We ran r2SCAN on a Zn atom (bonded to 4 O; 3.64 Å from the defect) at an O vacancy (charge 0; the missing O was bonded to 2 Ga and 1 Zn; nearest metals Ga at 1.5 Å, Ga at 1.6 Å, Zn at 2.2 Å, Zn at 3.6 Å and Zn at 3.6 Å) in a-InGaZnO (In:Ga:Zn = 1:4:1) (remark: such values missed their lab check; a learned potential made the glass) and found that its ⁶⁷Zn quadrupole coupling C_Q (eQV_zz/h) is 41.6 MHz and its electric field gradient asymmetry parameter is 0.71.
When a Zn atom (neighbours O at 1.91, 1.96 and 2.13 Å; H at 1.79 Å; nearest metal Zn at 2.67 Å; 1.79 Å from the defect) at an O vacancy holding one H (charge -1; as H on metal; the missing O was bonded to 1 In and 3 Zn; nearest metals Zn at 1.8 Å, Zn at 2.0 Å, Zn at 2.2 Å, In at 2.7 Å and Zn at 3.0 Å) in amorphous InZnO_x (In/Zn = 1/5) is calculated with LAK on r2SCAN geometries (remark: such values missed their lab check; a learned potential made the glass; it may ionize in a larger cell; metals trap two of the electrons, and in HSE06 such forms are almost never as stable as charge +1; includes a lasting rearrangement of the glass), the ⁶⁷Zn quadrupole coupling C_Q (eQV_zz/h) is -25.2 MHz and the electric field gradient asymmetry parameter is 0.37.
When a Zn atom (bonded to 4 O; 3.01 Å from the defect) at interstitial H (charge -1; as H on metal; nearest metals Zn at 1.6 Å, Ga at 2.9 Å, Zn at 3.0 Å, Zn at 3.2 Å and Ga at 3.4 Å) in amorphous Ga-Zn oxide (Ga:Zn = 1:2) is calculated with r2SCAN (remark: such values missed their lab check; a learned potential made the glass; usually not the lowest form at this charge; the sign means little, as η is near 1), the ⁶⁷Zn quadrupole coupling C_Q (eQV_zz/h) is -23.9 MHz and the electric field gradient asymmetry parameter is 0.90.
We ran LAK on r2SCAN geometries on a Zn atom (bonded to 4 O; 3.70 Å from the defect) at interstitial H (charge +1; as a hydroxyl; nearest metals Zn at 2.5 Å, Zn at 2.5 Å, Zn at 2.6 Å, Ga at 3.1 Å and In at 3.6 Å) in a-InGaZnO (In:Ga:Zn = 1:3:6) (remark: such values missed their lab check; a learned potential made the glass; includes a lasting rearrangement of the glass) and found that its ⁶⁷Zn quadrupole coupling C_Q (eQV_zz/h) is 29.2 MHz.
When a Zn atom (bonded to 4 O; 2.45 Å from the defect) at interstitial H (charge +1; as a hydroxyl; nearest metals Zn at 2.4 Å, Zn at 2.4 Å, Zn at 2.4 Å, Zn at 2.6 Å and In at 2.7 Å) in a-InGaZnO (In:Ga:Zn = 1:1:4) is calculated with r2SCAN (remark: such values missed their lab check; a learned potential made the glass; includes a lasting rearrangement of the glass), the ⁶⁷Zn quadrupole coupling C_Q (eQV_zz/h) is 16.4 MHz and the electric field gradient asymmetry parameter is 0.59.
When a Zn atom (bonded to 4 O; to 5 O without the defect; 2.32 Å from the defect) at an O vacancy (charge 0; the missing O was bonded to 3 In and 1 Zn; nearest metals In at 1.9 Å, Zn at 2.3 Å, In at 2.4 Å, In at 2.5 Å and Zn at 2.8 Å) in a-InGaZnO (In:Ga:Zn = 2:1:3) is calculated with HSE06 on r2SCAN geometries (remark: such values missed their lab check; a learned potential made the glass; it may ionize in a larger cell), the ⁶⁷Zn quadrupole coupling C_Q (eQV_zz/h) is -21.4 MHz.
We ran LAK on r2SCAN geometries on a Zn atom (bonded to 4 O; 3.00 Å from the defect) at interstitial H (charge -1; as H on metal; nearest metals Zn at 1.6 Å, Zn at 1.9 Å, In at 2.2 Å, Zn at 3.0 Å and In at 3.4 Å) in amorphous InZnO_x (In/Zn = 1/2) (remark: such values missed their lab check; a learned potential made the glass; usually not the lowest form at this charge) and found that its ⁶⁷Zn quadrupole coupling C_Q (eQV_zz/h) is 44.8 MHz.
When a Zn atom (bonded to 4 O; 3.81 Å from the defect) at an O vacancy holding one H (charge -1; as H on metal; the missing O was bonded to 2 Ga and 1 Zn; nearest metals Ga at 1.2 Å, Ga at 1.7 Å, Zn at 2.7 Å, Ga at 3.5 Å and Zn at 3.6 Å) in amorphous Ga-Zn oxide (Ga:Zn = 1:1) is calculated with HSE06 on r2SCAN geometries (remark: such values missed their lab check; a learned potential made the glass; metals trap two of the electrons), the ⁶⁷Zn quadrupole coupling C_Q (eQV_zz/h) is 18.8 MHz.
We ran LAK on r2SCAN geometries on a Zn atom (with a share of the trapped electrons; neighbours O at 1.94 and 2.19 Å; nearest metal Zn at 2.51 Å; 3.98 Å from the defect) at interstitial H (charge -1; as a hydroxyl; nearest metals Zn at 2.3 Å, Zn at 2.5 Å, Zn at 2.8 Å, Zn at 3.0 Å and Zn at 3.4 Å) in amorphous GaZnO_x (Ga/Zn = 1/5) (remark: such values missed their lab check; a learned potential made the glass; metals trap two of the electrons, and in HSE06 such forms are almost never as stable as charge +1; includes a lasting rearrangement of the glass) and found that its ⁶⁷Zn quadrupole coupling C_Q (eQV_zz/h) is 35.8 MHz and its electric field gradient asymmetry parameter is 0.84.
When a Zn atom (bonded to 5 O; 3.97 Å from the defect) at interstitial H (charge +1; as a hydroxyl; nearest metals Zn at 2.5 Å, Zn at 2.5 Å, Zn at 2.5 Å, Zn at 2.6 Å and Zn at 2.8 Å) in a-InGaZnO (In:Ga:Zn = 5:1:6) is calculated with r2SCAN (remark: such values missed their lab check; a learned potential made the glass; includes a lasting rearrangement of the glass; the sign means little, as η is near 1), the ⁶⁷Zn quadrupole coupling C_Q (eQV_zz/h) is -24.4 MHz and the electric field gradient asymmetry parameter is 0.96.
We ran HSE06 on r2SCAN geometries on a Zn atom (bonded to 4 O; 3.27 Å from the defect) at an O vacancy (charge +2; the missing O was bonded to 2 In and 1 Ga; nearest metals In at 2.1 Å, In at 2.4 Å, Ga at 2.8 Å, Ga at 3.1 Å and Zn at 3.3 Å) in a-InGaZnO (In:Ga:Zn = 2:3:1) (remark: such values missed their lab check; a learned potential made the glass; includes a lasting rearrangement of the glass) and found that its ⁶⁷Zn quadrupole coupling C_Q (eQV_zz/h) is 23.2 MHz.
When a Zn atom (bonded to 4 O; 3.26 Å from the defect) at an O vacancy (charge +2; the missing O was bonded to 3 In; nearest metals In at 2.1 Å, In at 2.5 Å, In at 2.8 Å, Zn at 3.0 Å and Zn at 3.3 Å) in amorphous InZnO_x (In/Zn = 2/1) is calculated with HSE06 on r2SCAN geometries (remark: such values missed their lab check; a learned potential made the glass; includes a lasting rearrangement of the glass), the ⁶⁷Zn quadrupole coupling C_Q (eQV_zz/h) is -10.7 MHz.